Calculations on an unsupported 8-cation-layer HfO$_2$ (-101) slab cleaved from the monoclinic P21/c phase (1 × 3 O removed and 1 × 2 N added per 35 Å² of each surface) with HSE06 on r2SCAN+rVV10 geometries (remark: not checked against measurements; the k-mesh can miss a band edge) yield an ionization energy averaged over both surfaces of 7.05 eV, an electron affinity χ (two-surface average) of 1.86 eV and a calculated energy gap (counting any surface states) of 5.19 eV.

With one-shot HSE06 on r2SCAN+rVV10 orbitals and geometries, we obtain for a freestanding (101)-oriented tetragonal Hf$_{0.5}$Zr$_{0.5}$O$_2$ (P42/nmc) thin film with a thickness of 8 cation layers (indexed on a 3.6 × 3.6 × 5.2 Å cell, Hf and Zr in alternate planes, in-plane lattice relaxed, with areas as cut, bare) (remark: this method missed its lab check; the k-mesh can miss a band edge) an ionisation energy from the bulk band edge (face with the higher vacuum level) of 8.54 eV and a bulk-based ionization potential (IP) of the surface with lower E$_{vac}$ of 8.29 eV.

With one-shot HSE06 on r2SCAN+rVV10 orbitals and geometries, we obtain for a free-standing ZrO$_2$ slab (parent phase: polar orthorhombic Pca21, orientation: (100), cation layers: 5) (polar axis: c, adsorbates: none) (remark: this method missed its lab check; it may have no barrier to the lower form; only metastable; the k-mesh can miss a band edge) a bulk-referenced ionization potential (average of the two surfaces) of 8.52 eV.

Calculations on a (10-10) slab in vacuum with 8 cation layers cleaved from bulk wurtzite ZnO (space group P6_3mc) (unpassivated) with one-shot HSE06 on r2SCAN+rVV10 orbitals and geometries (remark: not checked against measurements; the k-mesh can miss a band edge) yield an ionization energy averaged over both surfaces of 7.01 eV, an electron affinity χ (two-surface average) of 4.61 eV and a calculated energy gap (counting any surface states) of 2.40 eV.